Calculated properties

Crystal; System; Functional; Remark; Result
SiO2 on Si(001) under 1.5% biaxial tension; model's 68 O atoms bonded to two Si in the amorphous SiO2 in a stack; PBEsol on HSE06 geometries; "atoms' shifts narrowly missed their lab check; one small model of the interface"; "mean initial-state O 1s core-level shift (CLS), referenced to the average BE inside the a-SiO2 0.05 eV; lowest value of the initial-state O 1s core-level shift (CLS) with the mean line inside the a-SiO2 layer taken as zero -0.25 eV; highest initial-state O 1s CLS from the average line in the interior of the amorphous SiO2 0.36 eV"
tetragonal (P42/nmc) ZrO2 with uncompensated vacancies on 3.12% of the O sites; clamped to the polar phase's (111) plane at +2% biaxial strain, in its own lowest orientation, Zr32O62 cell; r2SCAN+rVV10; not checked against measurements; average high-frequency dielectric constant ε∞ 5.52